Sr2ZnPN [No. 11] / r2SCAN meta-GGA / 1D u_rms(Sr) at 298 K 0.091 Å / 1D u_rms(Zn) at 298 K 0.090 Å / 1D u_rms(P) at 298 K 0.094 Å / 1D u_rms(N) at 298 K 0.092 Å
Rb3SbS3 [No. 198] / r²SCAN+rVV10 / 1D u_rms(Rb) at 298 K 0.167 Å / 1D u_rms(Sb) at 298 K 0.153 Å / 1D u_rms(S) at 298 K 0.159 Å
GdY3O6 [No. 5] / r2SCAN meta-GGA / 1D u_rms(Gd) at 298 K 0.062 Å / 1D u_rms(Y) at 298 K 0.063 Å / 1D u_rms(O) at 298 K 0.075 Å
Ba2PtHfO6 [No. 225] / r2SCAN meta-GGA / 1D u_rms(Ba) at 298 K 0.072 Å / 1D u_rms(Pt) at 298 K 0.043 Å / 1D u_rms(Hf) at 298 K 0.052 Å / 1D u_rms(O) at 298 K 0.079 Å